Computed values

Q: What does r²SCAN give for monoclinic Ag2MgGeSe2Te2 [C2]?
A: The conduction-band effective mass is 0.10 m₀.

Q: What does PBEsol give for monoclinic In2PbGeI4Br2 [Cm]?
A: The conduction-band effective mass is 0.51 m₀.

Task: estimate the HSE06+D3(BJ) result for rhombohedral CaHgAsCl [R-3m].
Answer: conduction-band effective mass 0.11 m₀

Task: estimate the PBEsol result for cubic Rb2NaRhF6 [Fm-3m].
Answer: conduction-band effective mass 1.84 m₀